First-principles data

- triclinic SnBaNaKO4 [P-1, No. 2]: DFT (PBEsol) mixing energy relative to K2BaSnO4 and Na2BaSnO4 in the C2/m structure 14.27 meV atom⁻¹